At the PET-OMat-S (machine-learned potential) level, TaTiVO6 (P4_2nm) shows a lowest zone-center optical phonon frequency (negative if imaginary) of 12.51 cm-1.